DFT results

hexagonal Ru₃Pt in No. 187, -1.5% biaxial strain parallel to (0001); PBEsol; theoretical band gap: 0.00 eV
tetragonal Ba₂FeNbO₆ in No. 123; PBEsol; density of states within about 0.2 eV of the Fermi level: 0.244 states/eV per atom; spin polarisation near the Fermi level: -49.48 %; largest spin moment on one atom: 3.495 μB
monoclinic Mo₄Re in No. 12; PBE; density of states within about 0.2 eV of the Fermi level: 0.820 states/eV per atom
trigonal ordered In₀.₅Al₀.₅N in No. 156, +1.5% [0001] uniaxial strain; PBE; mean transverse strain: -0.367 %
tetragonal In₂GaPSb₂ in No. 119, -2% [001] uniaxial strain; PBEsol; volume: 29.2 Å³ per atom
tetragonal RuCu₂Al₆ in No. 139, +3% biaxial strain parallel to (001); PBEsol; strain normal to the (001) plane: -2.638 %
monoclinic InGaAlN₃ in No. 8; PBE (remark: doubtful); hole mass (harmonic mean over directions): 0.457 m_e
monoclinic Sc₂YGa₃N₆ in No. 8; PBE; lowest optical phonon at the zone centre (negative if imaginary): -187.8 cm⁻¹
paraelectric LiNbO3 in R-3c; LDA (remark: doubtful: it includes the strain energy of another functional's geometry); energy of formation: -2.92 eV per atom [experiment: LiNbO3 (R3c): formation enthalpy -1338 kJ/mol, or -2.774 eV/atom]
monoclinic Ba₂PbGeF₁₂ in No. 12, -3% [010] uniaxial strain; PBEsol; hole mass (harmonic mean over directions): 3.323 m_e; energy relative to the unstrained cell: 2.800 meV/atom; uniaxial stress, positive in tension: -1.774 GPa
rhombohedral NiCu₄Al₂ in No. 160, +2.25% biaxial strain parallel to (0001); PET-OMat-S (machine-learned potential); energy relative to the unstrained cell: 8.635 meV/atom; mean in-plane stress, positive in tension: 4.727 GPa
monoclinic CuP₂VSe₆ in No. 5; rev-vdW-DF2; net moment: 0.20 μB per atom
orthorhombic Eu₂V₂O₅ in No. 46; PBE+U; lattice constant a: 15.72 Å; lattice constant b: 5.824 Å; lattice constant c: 5.576 Å
rhombohedral Zn₂Ga₂C₃ in No. 160; PET-OMat-S (machine-learned potential); lowest optical phonon at the zone centre (negative if imaginary): 78.64 cm⁻¹
TaNbAsP in Imm2, +2.25% shear strain between [001] and [010]; rev-vdW-DF2; energy relative to the unstrained cell: 2.770 meV/atom; shear stress: 2.362 GPa
Sr2RuTiO6 in I4/m; r2SCAN; net moment: 0.20 μB per atom